DFT results

Within rev-vdW-DF2, a vdW heterobilayer (top layer ZrSe<sub>2</sub>, bottom layer GaSe, parallel orientation, AbbA CaB stacking) (site order bottom to top, uppercase = anion, coherently strained layers) (remark: not checked against measurements; sensitive to the choice of valence shells) is found to have a relative energy (AbbA BcA stacking taken as zero) of 16.08 meV per unit cell and an interlayer separation measured between the facing planes of atoms of 3.178 Å.

a parallel bilayer of PtS2 on GaS midway between AbbA BcA and AbbA CaB stacking (site order bottom to top, uppercase = anion, coherently strained layers) was studied in DFT-LDA (remark: not checked against measurements), where its relative energy (AbbA BcA stacking taken as zero) equals 22.10 meV per unit cell, its interlayer separation measured between the facing planes of atoms equals 3.002 Å and its Δφ (electrostatic potential in vacuum, above minus below) equals -167.6 mV.

Within optB86b-vdW, a parallel bilayer of HfSe2 on GaSe midway between AbbA BcA and AbbA CaB stacking (site order bottom to top, uppercase = anion, coherently strained layers) (remark: not checked against measurements; sensitive to the choice of valence shells) is found to have a relative energy (AbbA BcA stacking taken as zero) of 20.41 meV per unit cell and an interlayer separation measured between the facing planes of atoms of 3.253 Å.

Within rev-vdW-DF2, a parallel bilayer of CdBr2 on InSe in AbbA AbC stacking (sites lettered from the bottom, anions in capitals, strained to a common lattice) (remark: not checked against measurements; sensitive to the choice of valence shells) is found to have a relative energy (AbbA BcA stacking taken as zero) of 70.67 meV per unit cell and an interlayer separation measured between the facing planes of atoms of 3.808 Å.